Calculated properties

| Formula | Symmetry | Functional | Remark | Result |
|---|---|---|---|---|
| I41/amd TbVO4(100) on P63/mmc MoTe2(0001) | - | r2SCAN+rVV10 with HSE06 band edges | 4f levels left out | Ev(TbVO₄) - Ev(MoTe₂) -3.34 eV; Ec(TbVO₄) - Ec(MoTe₂) -0.0924 eV |
| TiO₂(100) (P4₂/mnm) covered by hexagonal SrAgP(101̄4), fit 3 | - | r2SCAN+rVV10 | - | work per unit area to separate the interface into two free surfaces 0.761 J m-2; d_min (film–substrate) 2.13 angstrom; interfacial dipole -2.10 eV |
| Pa-3 RuS2(100) on Fd-3m Si(100) | - | r2SCAN+rVV10 | - | work per unit area to separate the interface into two free surfaces 1.75 J m-2; d_min (film–substrate) 2.40 angstrom; interfacial dipole -0.0891 eV |
| hexagonal Sc₃Ni₂In₄ | #174 | r²SCAN | - | net spin moment 0.00 Bohr magnetons per atom |
| anti-bixbyite Mg₃P₂(110) covered by trigonal ZrTe₂(0001) | - | r2SCAN+rVV10 | - | d_min (film–substrate) 2.77 angstrom; interfacial dipole 0.358 eV |
| CdₓZn₁₋ₓO (x = 0.125)/MgₓZn₁₋ₓO (x = 0.1875) on ZnO(0001) | - | HSE06 + SOC | this method failed a lab check: barrier for holes | Ev(Cd₀.₁₂₅Zn₀.₈₇₅O) - Ev(Mg₀.₁₈₇₅Zn₀.₈₁₂₅O) 0.186 eV |
| Cm InGa3N4(010) [wurtzite (11-20)] on Fm-3m CsF(110) | - | r2SCAN+rVV10 with HSE06 band edges | - | Ev(InGa₃N₄) - Ev(CsF) 3.87 eV; Ec(InGa₃N₄) - Ec(CsF) -1.29 eV |
| Sc/AlAs(001) contact | - | r2SCAN with HSE06 band edges | this method failed a lab check: a barrier's change between two contacts on one III–V crystal; this method failed a lab check: a barrier's change between two nitrides or other such compounds on Si or Ge | n-type Schottky barrier height 0.442 eV; p-type Schottky barrier height 1.55 eV |
| Fm-3m ScS(100) on Fm-3m CeO2(110) | - | r2SCAN+rVV10 | this method failed a lab check: work of separation | work per unit area to separate the interface into two free surfaces 2.63 J m-2 |
| orthorhombic Pd₂B(010) covered by orthorhombic AuSn₄(010) | - | r2SCAN+rVV10 | - | work per unit area to separate the interface into two free surfaces 1.79 J m-2; d_min (film–substrate) 2.22 angstrom; ΔΦ (AuSn₄ relative to Pd₂B) -0.147 eV |
| hexagonal ZnS(0001)A [4H polytype] covered by rhombohedral GeSb₂Te₄(0001) | - | r2SCAN+rVV10 | - | work per unit area to separate the interface into two free surfaces 0.443 J m-2; d_min (film–substrate) 2.61 angstrom; interfacial dipole -0.136 eV |
| rhombohedral ZnGaPS | #160 | r2SCAN+rVV10 | - | formation energy -0.52 eV per atom |